Simulation summary

Task: estimate the r2SCAN result for the Ga–Li complex (Ga_As–Li_i) in ZB GaAs (charge 0, Cs but nearly C3v symmetry, local vibrational mode: the 2nd highest of 4) (remark: a nearby empty level may soften the modes too much).
Answer: Δω_harm (⁷Li → ⁶Li at the defect) 25.3 cm-1

Q: What does r2SCAN give for the B–S complex (BGa–SN) in wurtzite GaN (charge +1, Cs symmetry, local vibrational mode: the 2nd highest of 8)?
A: The harmonic vibrational frequency shift on substituting ¹⁰B for the defect's ¹¹B is 21.6 cm-1.

Q: What does r2SCAN give for the vacancy–H complex (V_O–H_i) in hexagonal La2O3 (P-3m1) (charge +1, at a 6-fold site of O, D3d symmetry, local vibrational mode: the highest of 2) (remark: the H fills the vacancy)?
A: The Δω_harm (H→D at the defect) is -209.6 cm-1 and the harmonic isotopic frequency ratio ω_H/ω_D (D substituted for the H atom of the defect) is 1.362.

Task: estimate the r2SCAN result for interstitial H (H_i) in α-SnO (P4/nmm) (charge +1, C1 but nearly Cs symmetry, local vibrational mode: the highest of 3, mainly a stretch of O-H) (remark: the structure may be metastable in r2SCAN).
Answer: Δω_harm (H→D at the defect) -889.0 cm-1, harmonic isotopic frequency ratio ω_H/ω_D (D substituted for the H atom of the defect) 1.373 and ¹⁶O → ¹⁸O isotope shift of the harmonic frequency for an O atom 0.99 Å from the defect H atom -11.0 cm-1

Task: estimate the r2SCAN result for the Ga–Si complex (GaIn–SiIn) in bixbyite In2O3 (Ia-3) (charge +1, C1 symmetry, local vibrational mode: the 3rd highest of 4 found about its light atoms) (remark: its lab check passed, but had no case like this).
Answer: change in harmonic wavenumber when the defect's silicon-28 atom is replaced by silicon-30 -10.6 cm-1

Q: What does r2SCAN give for the B–Ge complex (BAl–GeAl) in wurtzite AlN (P6_3mc) (charge -1, Cs symmetry, local vibrational mode: the only one, mainly a stretch of N-B)?
A: The harmonic vibrational frequency shift on substituting ¹⁰B for the defect's ¹¹B is 36.5 cm-1 and the ν_harm(¹⁵N) − ν_harm(¹⁴N) for substitution of one N at a distance of 1.38 Å from the defect B is -19.0 cm-1.

Q: What does r2SCAN give for F on O's site next to interstitial H in cubic Y2O3 (Ia-3) (charge 0, C1 symmetry, local vibrational mode: the highest of 3)?
A: The Δω_harm (H→D at the defect) is -351.6 cm-1 and the harmonic isotopic frequency ratio ω_H/ω_D (D substituted for the H atom of the defect) is 1.399.

Q: What does r2SCAN give for the N–H complex (N_P–H_i) in zinc-blende InP (charge +1, C3v symmetry, local vibrational mode: the 4th highest of 4) (remark: may lie within the host's longitudinal optical band)?
A: The Δω_harm (H→D at the defect) is -5.4 cm-1, the harmonic isotopic frequency ratio ω_H/ω_D (D substituted for the H atom of the defect) is 1.015 and the harmonic ¹⁴N → ¹⁵N isotope shift for the defect N atom is -5.5 cm-1.